When S solute at the Σ9(114)[11̄0] STGB in fcc Cu (substitutional at a Cu site 3.0 Å from the GB plane, one solute per 1.08 nm²) is calculated with r2SCAN meta-GGA (remark: this method missed its lab check), the solute segregation energy, referenced to a substitutional site in bulk Cu (negative values favour segregation) is -0.21 eV.